Calculated properties

When wurtzite Al0.75Sc0.25N with La on 8.33% of the cation sites ((0001) film at +2% biaxial strain, one quasi-random Al32Sc12La4N48 cell, uniform polarization reversal through the layered hexagonal structure) is calculated with r2SCAN+rVV10 (remark: this method missed its lab check; real films switch at far lower fields), the intrinsic coercive field from max. dE/dP along the path, forward switching is 21.5 MV/cm and the backward-switching intrinsic Ec, from the steepest gradient of the energy–polarization path is 20.2 MV/cm. When an ordered monolayer of the carboxylic acid C13H23F3O2 (R-COOH → RCOO* + H*, R = 12,12,12-trifluorododecyl, H* on a surface anion) on bare monoclinic HfO2(-111) is calculated with optB88-vdW on rev-vdW-DF2 geometries (remark: not checked against measurements; a small difference, which magnifies errors), the reaction energy per additional molecule as coverage goes from 2.29 to 4.58 nm⁻² (negative if favourable) is -2.7 eV. When the gas-phase dissociative ionization e⁻ + TaCl5(NCMe) → TaCl4(NCMe) + Cl⁺ + 2 e⁻ (NCMe: acetonitrile) is calculated with PBE0-D3(BJ)//ωB97X-D3(BJ) (remark: not checked against measurements), the Eth (thermochemical, 0 K) is 16.54 eV. When Si2Cl6 on hydroxylated wz-ZnO(10-10) (3.0 terminal OH, 3.0 bridging OH, 3.0 H2O per nm²) (coverage 0.75 per nm², reacted: split into Si2Cl5 (on O) and Cl (unbound), 1 Si-Cl bond opened) is calculated with ωB97M-V//r2SCAN+rVV10 (remark: not checked against measurements; other products may be lower), the reactive adsorption energy relative to the gas-phase molecule (negative = exothermic) is -2.11 eV.